When CrV<sub>2</sub>O<sub>7</sub> [Pa-3, cubic] is calculated with r2SCAN+U, the electrons per atom (filled shells, Cr 3d) is 3.8, the band centre from the valence band top (filled shells, Cr 3d) is -3.34 eV, the electrons per atom (filled shells, V 3d) is 2.9, the band centre from the valence band top (filled shells, V 3d) is -3.81 eV, the electrons per atom (filled shells, O 2p) is 4.8 and the band centre from the valence band top (filled shells, O 2p) is -2.88 eV.
When Ba2ZnSbTe5 [Cmc21] is calculated with r2SCAN+rVV10, the electrons per atom (filled shells, Ba 5p) is 6.0, the band centre from the Fermi level (filled shells, Ba 5p) is -13.24 eV, the electrons per atom (filled shells, Zn 3d) is 10, the band centre from the Fermi level (filled shells, Zn 3d) is -7.12 eV, the electrons per atom (filled shells, Sb 5s) is 1.9 and the band centre from the Fermi level (filled shells, Sb 5s) is -9.04 eV.
When Li<sub>4</sub>TaO<sub>4</sub> [I4/m, tetragonal] is calculated with r2SCAN, the electrons per atom (filled shells, Ta 5d) is 2.7, the band centre from the Fermi level (filled shells, Ta 5d) is -3.98 eV, the electrons per atom (filled shells, O 2p) is 5.2 and the band centre from the Fermi level (filled shells, O 2p) is -3.34 eV.
When Hf3CSe3 [P21/m] is calculated with r2SCAN, the electrons per atom (filled shells, Hf 5d) is 2.9, the electrons per atom (filled shells, C 2p) is 3.4, the band centre from the Fermi level (filled shells, C 2p) is -3.93 eV, the electrons per atom (filled shells, Se 4p) is 4.5 and the band centre from the Fermi level (filled shells, Se 4p) is -3.66 eV.
We ran r2SCAN+rVV10 on C<sub>18</sub>H<sub>14</sub>N<sub>4</sub>O<sub>3</sub> [P-1, triclinic] and found that its electrons per atom (filled shells, C 2p) is 2.6, its band centre from the valence band top (filled shells, C 2p) is -5.09 eV, its electrons per atom (filled shells, H 1s) is 0.6, its band centre from the valence band top (filled shells, H 1s) is -6.32 eV, its electrons per atom (filled shells, O 2p) is 4.5 and its band centre from the valence band top (filled shells, O 2p) is -4.16 eV.
We ran r2SCAN on Sr2InTaO6 [I4/m] and found that its electrons per atom (filled shells, O 2p) is 5.1 and its band centre from the valence band top (filled shells, O 2p) is -1.69 eV.
We ran r2SCAN on Ba<sub>2</sub>Mg<sub>6</sub>In [C2/m, monoclinic] and found that its electrons per atom (filled shells, Ba 5p) is 6.0, its band centre from the Fermi level (filled shells, Ba 5p) is -14.10 eV, its electrons per atom (filled shells, In 5s) is 1.7, its band centre from the Fermi level (filled shells, In 5s) is -5.26 eV, its electrons per atom (filled shells, In 5p) is 3.7 and its band centre from the Fermi level (filled shells, In 5p) is -1.44 eV.
When InSnS<sub>3</sub> [P-31m, trigonal] is calculated with r2SCAN+rVV10, the electrons per atom (filled shells, In 5s) is 1.0, the band centre from the valence band top (filled shells, In 5s) is -6.06 eV, the electrons per atom (filled shells, In 5p) is 1.5, the electrons per atom (filled shells, Sn 5s) is 1.2, the band centre from the valence band top (filled shells, Sn 5s) is -7.96 eV and the electrons per atom (filled shells, Sn 5p) is 2.1.